Mg$_{3}$InGa$_{12}$ (space group No. 123) was studied in r²SCAN, where its electrons per atom (filled shells, Ga 4p) equals 2.1 and its band centre from the Fermi level (filled shells, Ga 4p) equals -3.97 eV. Within r²SCAN, TmTiO$_{3}$Cl (space group No. 12) is found to have an electrons per atom (filled shells, Tm 5d) of 1.2, a band centre from the valence band top (filled shells, Tm 5d) of -2.34 eV, an electrons per atom (filled shells, Ti 3d) of 1.9, a band centre from the valence band top (filled shells, Ti 3d) of -2.83 eV, an electrons per atom (filled shells, O 2p) of 4.9 and a band centre from the valence band top (filled shells, O 2p) of -1.92 eV. Ni$_{2}$RhZnN (space group No. 123) was studied in r²SCAN, where its electrons per atom (filled shells, Ni 3d) equals 8.8, its band centre from the Fermi level (filled shells, Ni 3d) equals -1.97 eV, its electrons per atom (filled shells, Rh 4d) equals 8.3, its band centre from the Fermi level (filled shells, Rh 4d) equals -2.88 eV, its electrons per atom (filled shells, Zn 3d) equals 10 and its band centre from the Fermi level (filled shells, Zn 3d) equals -7.38 eV. Within r²SCAN, ZrTiCSe (space group No. 187) is found to have an electrons per atom (filled shells, Se 4p) of 4.6 and a band centre from the Fermi level (filled shells, Se 4p) of -4.63 eV.